| Formula | Space group | Case | Method | Remark | Result |
|---|---|---|---|---|---|
| AlBeC4Zr3 | R3m, No. 160 | - | r2SCAN+rVV10 | - | V/N 11.7 Å3/atom |
| BaBiCd2Sb | Pnma, No. 62 | - | rev-vdW-DF2 | - | V/N 32.5 Å3/atom |
| Al38MgSb40Si | P-42m, No. 111 | - | r2SCAN+rVV10 | metallic, and in good metals electrons carry most of the heat | Debye velocity v_D 2.81 km/s; longitudinal sound velocity along the fastest direction 4.88 km/s; min. single-crystal sound speed (all directions) 2.15 km/s; polycrystalline acoustic impedance 19.7 MRayl; Cahill's glass limit of the phonon thermal conductivity at 300 K 0.54 W/(m K) |
| InAl2BiSb2 | P-4m2 | (201) surface | r2SCAN+rVV10 | may be polar | surface energy σ 0.70 J m-2 |